[DFT-r2SCAN] hexagonal Ti3SiC2 (titanium silicon carbide) [No. 194], Pd_Si (remark: not checked against measurements): Pd impurity formation energy, referenced to bulk Pd and bulk Si = 0.39 eV
[DD-RSH-CAM] InAl3As4 [P-43m], interstitial Fe, an ordered alloy (remark: a lower state may be missing; this method missed its lab check on levels): spectral width of the emission at room temperature (h⁺ capture, initial q = +1) = 0.34 eV
[r2SCAN + T-matrix and Boltzmann transport] 4H-silicon carbide [No. 186], Er_Si, 4H polytype, quasi-cubic (k) Si site, charge +1, 2 unpaired electrons, no free-carrier scattering, 1e20 defects/cm³, averaged over directions (remark: this method missed its lab check on dopants that give free carriers; the defect's scattering is probably a little low; leaves out scattering by the defect's spin or reorientation; rough, as its electronic state depends on the k-points; sensitive to a small gap between the defect's levels): lattice thermal conductivity at room temperature with a boundary scattering length of 20 nm = 24.0 W/m·K, lattice thermal conductivity at room temperature with a boundary scattering length of 100 nm = 49.4 W/m·K, lattice thermal conductivity at room temperature with a boundary scattering length of 1000 nm = 75.9 W/m·K
[PBEsol on HSE06 geometries] alpha-alumina [No. 167], Mg_Al-Zn_Al complex, charge -1, spin 1/2, about C1 symmetry, nucleus: Mg with 6 O at 1.93 to 2.09 Å, part of the defect, 1.98 Å from the atom with the most spin (remark: HSE06, which gave the structure, may spread the hole too far; the sign means little, as η is near 1): ²⁵Mg quadrupolar coupling constant CQ = 3.63 MHz
[HISS] vacant indium site near the boundary between the Al2O3 overlayer and arsenic-terminated In0.5Ga0.5As(001), 5.4 Å into the In0.5Ga0.5As from interface 2, the lower As-terminated (001) face of In0.5Ga0.5As against Al2O3, at a site bonded to 4 As, Fermi level at the VBM of In0.5Ga0.5As, against tetragonal In (remark: one site in one model; the defect moves or rebonds away from this site; a hybrid's energy for a metal is a doubtful reference; not checked against measurements): formation energy for a defect charge of +3 = 2.54 eV, formation energy for a defect charge of +2 = 2.74 eV, formation energy for a defect charge of +1 = 2.85 eV
[HSE06 on r2SCAN geometries] a-InGaO (In:Ga = 2:1), O atom (bonded to 1 In and 2 Ga; 2.61 Å from the defect) at interstitial H (charge -1; as a hydroxyl; nearest metals Ga at 2.3 Å, Ga at 2.4 Å, In at 2.6 Å, In at 2.8 Å and Ga at 3.0 Å) (remark: such values missed their lab check; a learned potential made the glass; it may ionize in a larger cell; metals trap two of the electrons, and in HSE06 such forms are almost never as stable as charge +1; includes a lasting rearrangement of the glass): C_Q (e²qQ/h) of ¹⁷O = 4.06 MHz
[r2SCAN+rVV10] AsH3 adsorbed on hydroxylated wurtzite ZnO(0001) with 5.6 bridging OH per nm², coverage 0.92 per nm², intact (remark: not checked against measurements; the slab has an unscreened polarization field): adsorption energy (negative if bound) = -0.42 eV
[RPBE] Ru (ruthenium) [No. 194], periodically ordered alloy containing 1 Sn_Ru per 16 Ru lattice sites, neutral Ru15Sn cell of symmetry P-6m2, in tension along [0001], other stresses relaxed: true stress σ at a tensile strain of 15% = 27.4 GPa, true stress σ at a tensile strain of 17.5% = 26.1 GPa